{"formula": "wurtzite GaN with Y on 8.33% of the cation sites", "case": "(0001) film at +1% biaxial strain, one quasi-random Ga44Y4N48 cell, uniform polarization reversal through the layered hexagonal structure", "xc": "r2SCAN+rVV10", "volume per cation site (at the transition state) [Å³]": 22.98, "c/a ratio (at the transition state)": 1.526, "computed band gap (at the transition state) [eV]": 2.09}
{"formula": "(Zn, Mo) co-doped layered hexagonal GaN with 6.25% Zn and 2.08% Mo on the cation sites, layers held flat", "case": "no applied stress, one SQS realization with cell contents Ga44Zn3MoN48", "xc": "r2SCAN+rVV10", "volume per cation site [Å³]": 22.35, "c/a ratio": 1.427}
{"formula": "layered hexagonal (flat-constrained) Al0.75Sc0.25N anion-doped with O on 6.25% of anion sites and charge-compensated by vacancies on 2.08% of cation sites", "case": "no applied stress, one SQS realization with cell contents Al35Sc12N45O3", "xc": "r2SCAN+rVV10", "volume per cation site [Å³]": 21.16, "c/a ratio": 1.248}
{"formula": "wurtzite GaN with 4.17% Nd on the cation sublattice", "case": "no applied stress, one SQS realization with cell contents Ga46Nd2N48", "xc": "r2SCAN+rVV10", "volume per cation site [Å³]": 23.22, "c/a ratio": 1.625, "mean internal parameter u": 0.3773}
{"formula": "wurtzite AlN with Gd on 8.33% of the cation sites", "case": "(0001) film at 0% biaxial strain, one quasi-random Al44Gd4N48 cell", "xc": "r2SCAN+rVV10", "volume per cation site [Å³]": 21.89, "c/a ratio": 1.589, "mean internal parameter u": 0.3839, "mean in-plane stress (positive if tensile) [GPa]": 0.0}
{"formula": "ferroelectric Pca21-phase Hf0.5Zr0.5O2 with uncompensated V_O (3.12% of O sites)", "case": "(001)-oriented film at 0% biaxial strain, single Hf16Zr16O62 special quasirandom structure", "xc": "r2SCAN+rVV10", "volume per cation site [Å³]": 33.35, "mean polar displacement of the anions from their fluorite sites [Å]": 0.306, "mean in-plane stress (positive if tensile) [GPa]": 0.0}
{"formula": "polar orthorhombic (Pca21) Hf0.5Zr0.5O2 with uncompensated vacancies on 6.25% of the O sites", "case": "stress-free, one quasi-random Hf16Zr16O60 cell", "xc": "r2SCAN+rVV10", "volume per cation site [Å³]": 33.19, "mean polar displacement of the anions from their fluorite sites [Å]": 0.326}
{"formula": "vacancy-compensated Mg-doped Pca2₁ ZrO2, Mg on 3.12% of cation sites and vacancies on 1.56% of O sites", "case": "ε = +1% (biaxial), (001) film, Zr31MgO63 SQS supercell, uniform P reversal along the tetragonal-mediated path", "xc": "r2SCAN+rVV10", "volume per cation site (at the transition state) [Å³]": 34.40, "computed band gap (at the transition state) [eV]": 4.36}
{"formula": "vacancy-compensated Al-doped Pca2₁ Hf0.5Zr0.5O2, Al on 6.25% of cation sites and vacancies on 1.56% of O sites", "case": "stress-free, single Hf15Zr15Al2O63 special quasirandom structure, lowest-barrier path found without constraints for polarization reversal in 32 formula units", "xc": "r2SCAN+rVV10", "volume per cation site (at the transition state) [Å³]": 33.36, "computed band gap (at the transition state) [eV]": 4.06}
{"formula": "wurtzite Al0.67Sc0.33N with 16.7% Lu on the cation sublattice", "case": "no applied stress, one SQS realization with cell contents Al24Sc16Lu8N48", "xc": "r2SCAN+rVV10", "volume per cation site [Å³]": 24.68, "c/a ratio": 1.464, "mean internal parameter u": 0.4101}
{"formula": "polar orthorhombic (Pca21) ZrO2 with Y on 6.25% of the cation sites and compensating vacancies on 1.56% of the O sites", "case": "clamped to the polar phase's (001) plane at 0% biaxial strain, in its own lowest orientation, one quasi-random Zr30Y2O63 cell", "xc": "r2SCAN+rVV10", "volume per cation site [Å³]": 34.26, "mean in-plane stress (positive if tensile) [GPa]": 0.0}
{"formula": "wurtzite-type AlN with indium on 16.7% of the cation sites, filling adjoining basal planes sequentially", "case": "Al40In8N48 cell at zero stress, most favorable ferroelectric switching path found without constraints in 48 formula units", "xc": "r2SCAN+rVV10", "volume per cation site (at the transition state) [Å³]": 22.76, "c/a ratio (at the transition state)": 1.634, "computed band gap (at the transition state) [eV]": 2.56}
{"formula": "Hf0.5Zr0.5O2:Sn (Pca2₁, Sn on 6.25% of cation sites)", "case": "zero stress, one Hf15Zr15Sn2O64 SQS supercell, coherent switching, oxygen moving across the cation planes, Pbcm pathway", "xc": "r2SCAN+rVV10", "volume per cation site (at the transition state) [Å³]": 32.65, "computed band gap (at the transition state) [eV]": 4.45}
{"formula": "HfO2 with the monoclinic P21/c structure and 6.25% cationic substitution by Sn", "case": "εxx = εyy = 0% referred to the polar phase's (111) plane, this phase's own lowest-energy orientation, one SQS realization, Hf30Sn2O64", "xc": "r2SCAN+rVV10", "remark": "the monoclinic phase is strongly distorted", "volume per cation site [Å³]": 34.91, "mean in-plane stress (positive if tensile) [GPa]": 2.1}
{"formula": "GaN:In (33.3 cat%), layered hexagonal structure with the layers fixed flat", "case": "pinned to the wurtzite polymorph's (0001) surface mesh, biaxial in-plane strain of -1%, cation disorder from a single Ga32In16N48 SQS", "xc": "r2SCAN+rVV10", "volume per cation site [Å³]": 25.06, "c/a ratio": 1.666, "mean in-plane stress (positive if tensile) [GPa]": -18.9}
{"formula": "polar orthorhombic (Pca21) Hf0.5Zr0.5O2 with Er on 12.5% of the cation sites and compensating vacancies on 3.12% of the O sites", "case": "stress-free, one quasi-random Hf14Zr14Er4O62 cell, uniform polarization reversal with oxygen crossing the cation planes, through Pbcm", "xc": "r2SCAN+rVV10", "remark": "4f levels left out", "volume per cation site (at the transition state) [Å³]": 33.65, "computed band gap (at the transition state) [eV]": 3.70}
{"formula": "wurtzite GaN with 16.7% Nd on the cation sublattice", "case": "no applied stress, one SQS realization with cell contents Ga40Nd8N48", "xc": "r2SCAN+rVV10", "volume per cation site [Å³]": 25.04, "c/a ratio": 1.605, "mean internal parameter u": 0.3807}
{"formula": "HfO2:Ti (Pca2₁, Ti on 6.25% of cation sites)", "case": "(001)-oriented film at -3% epitaxial strain, biaxial, one Hf30Ti2O64 special quasirandom structure, uniform switching in which polar layers become spacers and vice versa", "xc": "r2SCAN+rVV10", "volume per cation site (at the transition state) [Å³]": 31.47, "computed band gap (at the transition state) [eV]": 3.45}
{"formula": "Ce-doped tetragonal HfO2 (P42/nmc) with 6.25% of the cation sites substituted", "case": "εxx = εyy = -1% referred to the polar phase's (111) plane, this phase's own lowest-energy orientation, one SQS realization, Hf30Ce2O64", "xc": "r2SCAN+rVV10", "remark": "the tetragonal cell is distorted, and is tetragonal only on average", "volume per cation site [Å³]": 34.75, "mean in-plane stress (positive if tensile) [GPa]": 1.2}
{"formula": "vacancy-compensated Ga-doped Pca2₁ ZrO2, Ga on 6.25% of cation sites and vacancies on 1.56% of O sites", "case": "(111)-oriented film at +3% biaxial strain, single Zr30Ga2O63 special quasirandom structure", "xc": "r2SCAN+rVV10", "remark": "the polar phase is strongly distorted", "volume per cation site [Å³]": 34.66, "mean polar displacement of the anions from their fluorite sites [Å]": 0.181, "mean in-plane stress (positive if tensile) [GPa]": 5.0}
{"formula": "zinc blende GaN with Zn on 16.7% of the cation sites and Si on 16.7% of the cation sites", "case": "stress-free, one quasi-random Ga32Zn8Si8N48 cell", "xc": "r2SCAN+rVV10", "volume per cation site [Å³]": 21.96}
{"formula": "tetragonal (P42/nmc) Hf0.5Zr0.5O2 with La on 12.5% of the cation sites, Ce on 6.25% of the cation sites and compensating vacancies on 3.12% of the O sites", "case": "stress-free, one quasi-random Hf13Zr13La4Ce2O62 cell", "xc": "r2SCAN+rVV10", "remark": "the tetragonal cell is distorted, and is tetragonal only on average", "volume per cation site [Å³]": 34.98}
{"formula": "cubic zinc-blende GaN with 50% of the cations substituted by Sc", "case": "no applied stress, one SQS realization with cell contents Ga24Sc24N48", "xc": "r2SCAN+rVV10", "volume per cation site [Å³]": 25.58}
{"formula": "vacancy-compensated In-doped Pca2₁ ZrO2, In on 6.25% of cation sites and vacancies on 1.56% of O sites", "case": "zero stress, single Zr30In2O63 SQS cell, homogeneous polarization switching with polar and spacer layers interchanged", "xc": "r2SCAN+rVV10", "volume per cation site (at the transition state) [Å³]": 34.08, "computed band gap (at the transition state) [eV]": 4.04}